We ran HSE06 on a pair made of an Al-for-Hf substitution and a N-for-O substitution (Al(Hf)–N(O)) in polar orthorhombic hafnium oxide [#29] (charge +1, spin 1/2, on the O site with 3 Hf at a mean 2.10 Å, about C1 symmetry, nucleus: Hf with 7 O at 2.05 to 2.27 Å, 3.06 Å from the atom with the most spin) (remark: the electron may be partly the host's own; the isotropic part lacks core polarization) and found that its A_iso(¹⁷⁷Hf) is 26.6 MHz and its axial part (A∥ − A_iso)/2 of the ¹⁷⁷Hf hyperfine tensor is 2.21 MHz.